Calculated properties

## an extra Mg atom in amorphous sp²-bonded BN, mean over cells' lowest sites
PBEsol on r2SCAN geometries results
remark: not checked against measurements; the glass is a bond-switching model; this method may prefer other sites; a charge between them is left out, as it didn't stay on the guest
(+2/0) level relative to the valence band maximum: 0.19 eV

## diamond cubic Si in Fd-3m, As on Si's site next to interstitial C, in its lowest form at each charge
DD-r2SCAN results
(+1/0) level relative to the valence band maximum: 0.64 eV
pressure coefficient of ε(+1/0) − E<sub>V</sub>: -7 meV/GPa
pressure derivative of the (+1/0) level depth below the conduction-band minimum: -10 meV/GPa

## α-quartz SiO<sub>2</sub> in P3<sub>2</sub>21, Ir substitutional on Si (IrSi), μ<sub>tot</sub>(q = -2) = 1 μB, μ<sub>tot</sub>(q = -3) = 2 μB, q = -2 in a metastable atomic configuration
HSE06 hybrid DFT results
remark: the spin is unsure; an unsure charge correction
(-2/-3) level relative to the valence band maximum: 6.64 eV
(-2/-3) level's depth below the conduction band minimum: 1.18 eV

## InN, Mo substitutional on In (MoIn)
r2SCAN with HSE06 band edges + a hydrogenic model with r2SCAN's band mass results
remark: an unsure finite-size correction; less sure for a partly filled d or f shell; this method missed its lab check
(+3/+2) level relative to the valence band maximum: 0.63 eV
(+3/+2) level's depth below the conduction band minimum: 0.05 eV
(+2/+1) level relative to the valence band maximum: 0.66 eV
(+2/+1) level's depth below the conduction band minimum: 0.02 eV
(+1/0) level relative to the valence band maximum: 0.67 eV
(+1/0) level's depth below the conduction band minimum: 0.01 eV

## Al<sub>7</sub>BN<sub>8</sub> in Cm, interstitial C (C<sub>i</sub>), atomically ordered alloy
DD-RSH-CAM results
remark: a lower state may be missing; this method missed its lab check
(+4/+2) level relative to the valence band maximum: 1.93 eV
(+4/+2) level's depth below the conduction band minimum: 3.99 eV
(+2/0) level relative to the valence band maximum: 3.23 eV
(+2/0) level's depth below the conduction band minimum: 2.69 eV

## alpha-quartz GeO<sub>2</sub>, Cr substitutional on Ge (CrGe)
G0W0@r2SCAN + r2SCAN relaxation energies results
remark: less sure for a partly filled d or f shell; the host's gap may be too narrow; not converged with the cell's size; not checked against measurements
(+2/+1) level relative to the valence band maximum: 1.69 eV

## sapphire (Al<sub>2</sub>O<sub>3</sub>), N substitutional on O (NO)
HSE06 hybrid DFT results
remark: the host's gap may be too narrow; not checked against measurements
(0/-1) level relative to the valence band maximum: 2.93 eV
(0/-1) level's depth below the conduction band minimum: 5.18 eV

## vacant tungsten site in free-standing monolayer WSe<sub>2</sub> (2H polytype) with both in-plane lattice constants expanded by 2%
HSE06 hybrid DFT results
remark: such values missed their lab check
(0/-1) level relative to the valence band maximum: 1.06 eV
(0/-1) level's depth below the conduction band minimum: 0.73 eV
vacuum-referenced (0/-1) charge transition level: -4.50 eV
(-1/-2) level relative to the valence band maximum: 1.91 eV
(-1/-2) level's depth below the conduction band minimum: -0.12 eV
vacuum-referenced (-1/-2) charge transition level: -3.65 eV

## ordered Hf<sub>0.5</sub>Zr<sub>0.5</sub>O<sub>2</sub> in P2<sub>1</sub>, Cu substitutional on Hf (CuHf), atomically ordered alloy
HSE06 hybrid DFT results
remark: less sure for a partly filled d or f shell; the host's gap may be too narrow; this method missed its lab check
(+1/-1) level relative to the valence band maximum: 1.26 eV
(+1/-1) level's depth below the conduction band minimum: 4.49 eV
(-1/-2) level relative to the valence band maximum: 1.40 eV
(-1/-2) level's depth below the conduction band minimum: 4.35 eV
(-2/-3) level relative to the valence band maximum: 3.99 eV
(-2/-3) level's depth below the conduction band minimum: 1.75 eV

## 3C-silicon carbide, Er replacing C
HSE06 hybrid DFT results
remark: a less sure level; a lower state may be missing; a charge may not be stable; not checked against measurements; 4f levels left out
(+2/+1) level relative to the valence band maximum: 1.64 eV
(+2/+1) level's depth below the conduction band minimum: 0.58 eV

## polar orthorhombic ZrO<sub>2</sub>, As substitutional on O (AsO), lattice site of multiplicity 4 and Wyckoff letter a, bonded to 3 Zr and 1 O, bond lengths averaging 2.23 Å
HSE06 hybrid DFT results
remark: the host's gap may be too narrow; not checked against measurements
(+3/+1) level relative to the valence band maximum: 2.67 eV
(+3/+1) level's depth below the conduction band minimum: 2.85 eV
(+1/-1) level relative to the valence band maximum: 3.28 eV
(+1/-1) level's depth below the conduction band minimum: 2.25 eV

## hexagonal BN, S substitutional on N (SN)
DD-RSH-CAM results
remark: this method missed its lab check
(+1/0) level relative to the valence band maximum: 4.85 eV
(+1/0) level's depth below the conduction band minimum: 1.88 eV
(0/-1) level relative to the valence band maximum: 5.25 eV
(0/-1) level's depth below the conduction band minimum: 1.48 eV
expt.: BN (cubic, F-43m): defect level below the conduction band = 0.32 eV (single crystal, for S, donor, activation energy)

## free-standing 2H-MoTe<sub>2</sub> monolayer with O at the Te site
r2SCAN+rVV10 results
remark: such values missed their lab check
(0/-1) level relative to the valence band maximum: 1.34 eV
(0/-1) level's depth below the conduction band minimum: -0.16 eV
vacuum-referenced (0/-1) charge transition level: -3.74 eV

## 2H-MoS<sub>2</sub>, Ir substitutional on Mo (IrMo)
HSE06 hybrid DFT results
remark: spin-orbit coupling matters here, and is left out; less sure for a partly filled d or f shell
(+1/0) level relative to the valence band maximum: 0.47 eV
(+1/0) level's depth below the conduction band minimum: 0.98 eV
(0/-1) level relative to the valence band maximum: 0.83 eV
(0/-1) level's depth below the conduction band minimum: 0.62 eV

## AlN, Al vacancy paired with a Zr substitutional on Al (VAl–ZrAl), ground-state structure at each charge state q
r2SCAN meta-GGA results
remark: not checked against measurements
(-1/-2) level relative to the valence band maximum: 1.97 eV
pressure coefficient of ε(-1/-2) − E<sub>V</sub>: 4 meV/GPa
pressure derivative of the (-1/-2) level depth below the conduction-band minimum: 38 meV/GPa

## zincblende BP, interstitial Na (Na<sub>i</sub>)
r2SCAN with HSE06 band edges + a hydrogenic model with r2SCAN's band mass results
remark: a lower state may be missing
(+1/0) level relative to the valence band maximum: 1.91 eV
(+1/0) level's depth below the conduction band minimum: 0.06 eV